Computed values

(0001) surface of α-Al2O3, hydroxylated with 15.3 bridging OH per nm², reaction O-H* + TaF5 → O-TaF4* + HF (first ligand exchange), 1.37 nm² cell; r2SCAN+rVV10 (remark: charges from the smooth valence density); transition-state Bader charge of the reacting hydrogen atom 0.70 e; transition-state Bader charge of the reacting tantalum atom 3.15 e; transition-state Bader charge of the reacting fluorine atom -0.76 e
β-Si3N4(0001) terminated with 6.0 NH2 and 6.0 NH groups per nm², reaction N-H* + Ti(OEt)4 → N-Ti(OEt)3* + EtOH (first ligand exchange), 1.50 nm² cell; r2SCAN+rVV10 (remark: charges from the smooth valence density); transition-state Bader charge of the reacting hydrogen atom 0.56 e; transition-state Bader charge of the reacting titanium atom 2.23 e; transition-state Bader charge of the reacting oxygen atom -1.22 e